Computed values

Q: What does DD-PBE0 on HSE06 geometries give for Hf-site Cu (CuHf) in HZO (HfZrO₄) [Pc, monoclinic] (polar orthorhombic phase, Hf and Zr in alternate (001) planes, charge -2, spin 1/2, about C1 symmetry, nucleus: O with 2 Zr at 1.95 to 2.05 Å and 1 Cu at 2.21 Å, 2.21 Å from the atom with the most spin)?
A: The isotropic ¹⁷O HFCC is 2.19 MHz, the electron–nuclear dipolar coupling constant T for ¹⁷O (A∥ = A_iso + 2T) is -0.63 MHz and the N↑ − N↓ in the atom's Voronoi cell is -0.003 electrons.

Task: estimate the PBEsol on HSE06 geometries result for Si-site Sb (SbSi) in sinoite (disilicon dinitride oxide) (charge 0, spin 1/2, about C1 symmetry, nucleus: O with 1 Si at 1.64 Å and 1 Sb at 1.98 Å, 1.98 Å from the atom with the most spin).
Answer: isotropic ¹⁷O HFCC -99.8 MHz, electron–nuclear dipolar coupling constant T for ¹⁷O (A∥ = A_iso + 2T) -35.2 MHz, oxygen-17 quadrupole coupling constant (QCC) 4.09 MHz and N↑ − N↓ in the atom's Voronoi cell 0.216 electrons